DFT results

ordered Ag₃In₀.₂₅Al₀.₇₅ [P4/mmm], neutral missing silver atom (site 1 of 5), 32-atom cell by PBEsol → electronic density of states near the Fermi level (within about 0.4 eV) 0.323 states/eV per atom
Co₂GaGe₂ [P3̄m1] by LDA → electronic density of states near the Fermi level (within about 0.4 eV) 0.406 states/eV per atom
TiW [R3], niobium substitutional on titanium (12-fold site), 1 in 16 by r²SCAN → electronic density of states near the Fermi level (within about 0.4 eV) 0.953 states/eV per atom
W₂B [I4/mcm], aluminum substitutional on tungsten, 1 in 16 by HSE06 → electronic density of states near the Fermi level (within about 0.4 eV) 0.365 states/eV per atom
YScInAl [P4mm], Hg substituting for In, 1 in 8 by r²SCAN+SOC → electronic density of states near the Fermi level (within about 0.4 eV) 0.568 states/eV per atom
Nb3Mn8Ir [P3m1], neutral Nb vacancy (next to 1 Ir, 12 Mn and 3 Nb), 36-atom cell by r²SCAN+rVV10 → electronic density of states near the Fermi level (within about 0.4 eV) 1.130 states/eV per atom
ordered NbWS₃.₅Te₀.₅ [Cm], tantalum substitutional on niobium (6-fold site), 1 in 8 by r²SCAN+D3(BJ) (remark: doubtful: the cell's symmetry or starting geometry may have kept it from a lower structure) → electronic density of states near the Fermi level (within about 0.4 eV) 0.465 states/eV per atom
TaWCr2 [P4/mmm] by r²SCAN → electronic density of states near the Fermi level (within about 0.4 eV) 0.598 states/eV per atom
TaNb2VN4 [P3m1], neutral Nb vacancy (site 2 of 2), 32-atom cell by r²SCAN+D3(BJ)-ATM → electronic density of states near the Fermi level (within about 0.4 eV) 0.232 states/eV per atom
Ba2Au5Ag5 [Pmmm] by r²SCAN → electronic density of states near the Fermi level (within about 0.4 eV) 0.368 states/eV per atom
Cr₉Ru₄ [R3̄m] by r²SCAN+rVV10 → electronic density of states near the Fermi level (within about 0.4 eV) 0.974 states/eV per atom
Sc₂TiGa₉ [P4/mmm], silicon substitutional on gallium (site 4 of 4), 1 in 18 by rev-vdW-DF2 → electronic density of states near the Fermi level (within about 0.4 eV) 0.429 states/eV per atom